| Crystal | System | Theory | Remark | log10(r$_{net}$ / s⁻¹) per site at 150 °C, competing reactions neglected | log10(r$_{net}$ / s⁻¹) per site at 250 °C, competing reactions neglected | log10(r$_{net}$ / s⁻¹) per site at 350 °C, competing reactions neglected |
|---|---|---|---|---|---|---|
| amorphous SiO2 with 4.1 OH per nm² | reaction O-H* + Mo(C6H6)2 → O-Mo(C6H6)(C6H6·H)* at a full inhibitor layer of acetic acid (bound by AcOH + OH* → C2H3O2* + H2O; 3.4 per nm²), 1.45 nm² cell, gas at 10 Pa | transition-state theory on optB88-vdW//r2SCAN+rVV10 | not checked against measurements; a structure isn't fully relaxed; one patch of a glass that a learned potential made; the product can fall back, so it assumes a further step that takes 1 s; the slab has a lower form; with estimated vibrations | -25.7 | -23.5 | -22.0 |